First-principles data

compound  symmetry  system  functional  result  experimental value
Cu2Ga2TeS3  C2  -  r2SCAN  mass density 4.95 g/cm³; energy relative to competing phases 42 meV atom⁻¹; E_coh 3.64 eV per atom  -
Ag2SnTe2S  Cmc21  -  r2SCAN  mass density 5.70 g/cm³; energy relative to competing phases 41 meV atom⁻¹; E_coh 2.94 eV per atom  -
Ba15PbHf16O48  Cm  -  PBEsol  mass density 8.52 g/cm³; energy relative to competing phases 2 meV atom⁻¹  -
CuAlTeS  I212121  -  r²SCAN+rVV10  mass density 4.65 g/cm³; energy relative to competing phases 70 meV atom⁻¹; E_coh 3.98 eV per atom  -
Li2PdSb  F-43m  -  r²SCAN+rVV10  mass density 6.38 g/cm³; energy relative to competing phases -14 meV atom⁻¹; E_coh 3.30 eV per atom; density of states at the Fermi level 0.31 per eV per atom  -
MnTi7F24  P-1  -  r²SCAN+U  mass density 3.12 g/cm³; energy relative to competing phases 4 meV atom⁻¹  -
LiSO3F  C2/m  -  r2SCAN  mass density 2.26 g/cm³; energy relative to competing phases -34 meV atom⁻¹; E_coh 4.22 eV per atom  -
Ca16Zr15GeO48  P-1  -  r²SCAN0  mass density 4.71 g/cm³; energy relative to competing phases 12 meV atom⁻¹  -
Sn4P2S  R-3m  -  r²SCAN+rVV10  mass density 5.72 g/cm³; E_coh 3.57 eV per atom; density of states at the Fermi level 0.204 per eV per atom  -
YCl  R-3m  -  r2SCAN  mass density 3.58 g/cm³; energy relative to competing phases 36 meV atom⁻¹; E_coh 4.48 eV per atom; density of states at the Fermi level 0.58 per eV per atom  -
K2HfF6  C2/c  -  r2SCAN  mass density 4.80 g/cm³; energy relative to competing phases -12 meV atom⁻¹; E_coh 5.19 eV per atom  density 4.76 g/cm³
tetragonal TmAgTe2  -  -  r2SCAN  mass density 7.63 g/cm³; energy relative to competing phases 5 meV atom⁻¹  density 7.78 g/cm³ (tetragonal, AgGdTe2 type, X-ray)
Hf2(CN2)N2  P-3m1  -  r²SCAN+rVV10  mass density 8.27 g/cm³; energy relative to competing phases -36 meV atom⁻¹; E_coh 7.09 eV per atom  -
BaZnGeS4  I222  -  r2SCAN  mass density 3.70 g/cm³; energy relative to competing phases 9 meV atom⁻¹; E_coh 3.97 eV per atom  -
MgNbN2  I41/amd  -  r2SCAN  mass density 5.89 g/cm³; energy relative to competing phases 63 meV atom⁻¹; E_coh 5.68 eV per atom; density of states at the Fermi level 0.22 per eV per atom  -
NaP5  Pnma  -  r²SCAN+rVV10  mass density 2.39 g/cm³; energy relative to competing phases -2 meV atom⁻¹; E_coh 3.40 eV per atom  -
Ca4MgN  C2/m  -  optB86b-vdW  mass density 1.90 g/cm³; energy relative to competing phases 125 meV atom⁻¹; density of states at the Fermi level 0.68 per eV per atom  -
ScAuAl2  Cmcm  -  r²SCAN+rVV10  mass density 6.95 g/cm³; energy relative to competing phases 7 meV atom⁻¹; E_coh 4.54 eV per atom; density of states at the Fermi level 0.31 per eV per atom  -
chalcopyrite BeSiAs2  -  -  r²SCAN+rVV10  mass density 4.13 g/cm³; energy relative to competing phases -117 meV atom⁻¹; E_coh 4.00 eV per atom  -
Zn7BeFe4(PO4)8  P1  -  r²SCAN+U  mass density 3.90 g/cm³; energy relative to competing phases 13 meV atom⁻¹  -
NH4SnBr3  Pna21  spin-unpolarized  r²SCAN+rVV10  mass density 3.76 g/cm³; E_coh 3.13 eV per atom  -
Ta54B  P4/mmm  spin-unpolarized  r2SCAN  mass density 16.53 g/cm³; E_coh 7.87 eV per atom; density of states at the Fermi level 1.163 per eV per atom  -
CaLaCd4  Imm2  -  r2SCAN  mass density 6.48 g/cm³; energy relative to competing phases -4 meV atom⁻¹; E_coh 2.11 eV per atom; density of states at the Fermi level 0.71 per eV per atom  -
Mg2Ru3O8  C2/m  -  r2SCAN  mass density 5.55 g/cm³; energy relative to competing phases 103 meV atom⁻¹; E_coh 5.10 eV per atom  -